{"compound": "Pb2TeSe", "system": "sheet", "method": "HSE06@PBE", "theoretical smallest direct gap [eV]": 1.400}